First-principles data

Within transition-state theory on PBE0-D3(BJ) on r²SCAN+rVV10 geometries, one N2 molecule in amorphous sp² network of BN (remark: not checked against measurements; the glass is a bond-switching model; for the intact gas, which may also react with the glass; may be too low, as a cell with no path isn't counted; uncertain by an order of magnitude or more; a real film may be far more permeable) is found to have a log10 of the permeability in mol/(m s Pa) (dilute gas, 25 °C, median over 3 cells) of -44.6, a log10 of the permeability in mol/(m s Pa) (dilute gas, 200 °C, median over 3 cells) of -33.9 and a log10 of the permeability in mol/(m s Pa) (dilute gas, 400 °C, median over 3 cells) of -28.4.

One CH4 molecule in methyl-terminated OSG (SiCOH) with Me/Si = 1.0 (Si22C22O33H66 cell) was studied in transition-state theory on PBE0-D3(BJ) on r²SCAN+rVV10 geometries (remark: not checked against measurements; the glass is a bond-switching model; uncertain by an order of magnitude or more; a real film may be far more permeable; in some cells what the saddle joins is unconfirmed, or the top is approximate, as no saddle converged, or the gas only turns or shifts at the saddle, or a lower path may be missing, or one of the path's saddles is unconfirmed, so the barrier may be too low), where its log10 of the permeability in mol/(m s Pa) (dilute gas, 25 °C, median over 5 cells) equals -20.3, its log10 of the permeability in mol/(m s Pa) (dilute gas, 200 °C, median over 5 cells) equals -18.0 and its log10 of the permeability in mol/(m s Pa) (dilute gas, 400 °C, median over 5 cells) equals -16.8.

One HF molecule in amorphous SiOC (9 at.% C, no H, modeled as Si42C10O64) was studied in transition-state theory on PBE0-D3(BJ) on r²SCAN+rVV10 geometries (remark: not checked against measurements; the glass is a bond-switching model; may hold only below about 10^3 Pa; for the intact gas, which may also react with the glass; uncertain by an order of magnitude or more; a real film may be far more permeable; in some cells a lower path may be missing, or one of the path's saddles is unconfirmed, so the barrier may be too low), where its log10 of the permeability in mol/(m s Pa) (dilute gas, 25 °C, median over 5 cells) equals -14.4.

One N2 molecule in Ta2O5 (amorphous) was studied in transition-state theory on r²SCAN on r²SCAN+rVV10 geometries (remark: not checked against measurements; a learned potential made the glass; uncertain by an order of magnitude or more; a real film may be far more permeable; in some cells a lower path may be missing, or what the saddle joins is unconfirmed, or the top is approximate, as no saddle converged), where its log10 of the permeability in mol/(m s Pa) (dilute gas, 25 °C, median over 5 cells) equals -66.5, its log10 of the permeability in mol/(m s Pa) (dilute gas, 200 °C, median over 5 cells) equals -47.7 and its log10 of the permeability in mol/(m s Pa) (dilute gas, 400 °C, median over 5 cells) equals -38.0.

One triplet O2 molecule in fluorosilicate glass (SiOF) with 7 atomic percent fluorine (model composition Si36F8O68) (bottleneck aperture in one simulation box, ringed by 9 Si and 9 O atoms, centered 1.72 Å from the closest atom of the empty glass, 2.45 Å O-to-F closest contact) was studied in transition-state theory on r²SCAN+rVV10 (remark: not checked against measurements; the glass is a bond-switching model; the search can miss sites where the gas takes an electron or reacts; uncertain by an order of magnitude or more; a real film may be far more permeable), where its log10 of the permeability in mol/(m s Pa) (that cell's, dilute gas, 25 °C) equals -27.5, its log10 of the permeability in mol/(m s Pa) (that cell's, dilute gas, 200 °C) equals -22.9, its log10 of the permeability in mol/(m s Pa) (that cell's, dilute gas, 400 °C) equals -20.5 and its log10 of the permeability in mol/(m s Pa) (that cell's, dilute gas, 900 °C) equals -17.9.

One NO molecule in organosilicate glass (SiCOH) with two methyl groups to three Si (modelled as Si27C18O45H54) (at one cell's bottleneck, centred 1.58 Å from the nearest atom of the undisturbed glass, closest contact O to H 2.47 Å) was studied in transition-state theory on r²SCAN+rVV10 (remark: not checked against measurements; the glass is a bond-switching model; the search can miss sites where the gas takes an electron or reacts; uncertain by an order of magnitude or more; a real film may be far more permeable), where its log10 of the permeability in mol/(m s Pa) (that cell's, dilute gas, 25 °C) equals -16.6, its log10 of the permeability in mol/(m s Pa) (that cell's, dilute gas, 200 °C) equals -15.7 and its log10 of the permeability in mol/(m s Pa) (that cell's, dilute gas, 400 °C) equals -15.2.

Within transition-state theory on r²SCAN+rVV10, one Kr atom in a-SiO2 (normal density, bond-switching model) (diffusion bottleneck of a single cell, in an Si7O7 ring, centered 2.22 Å from the closest atom of the guest-free glass, closest contact d(Kr–O) = 2.69 Å) (remark: this method missed its lab check on average over such films; the glass is a bond-switching model; uncertain by an order of magnitude or more; this model of silica is too open, and so too permeable) is found to have a log10 of the permeability in mol/(m s Pa) (that cell's, dilute gas, 25 °C) of -48.8, a log10 of the permeability in mol/(m s Pa) (that cell's, dilute gas, 200 °C) of -36.2, a log10 of the permeability in mol/(m s Pa) (that cell's, dilute gas, 400 °C) of -29.7 and a log10 of the permeability in mol/(m s Pa) (that cell's, dilute gas, 900 °C) of -23.2.

One Ar atom in Nb2O5 (amorphous) (diffusion bottleneck of a single cell, in an Nb6O6 ring, centered 2.04 Å from the closest atom of the guest-free glass, closest contact d(Ar–O) = 2.71 Å) was studied in transition-state theory on r²SCAN+rVV10 (remark: not checked against measurements; a learned potential made the glass; bonds of the glass change; uncertain by an order of magnitude or more; a real film may be far more permeable), where its log10 of the permeability in mol/(m s Pa) (that cell's, dilute gas, 25 °C) equals -29.2, its log10 of the permeability in mol/(m s Pa) (that cell's, dilute gas, 200 °C) equals -23.7 and its log10 of the permeability in mol/(m s Pa) (that cell's, dilute gas, 400 °C) equals -20.9.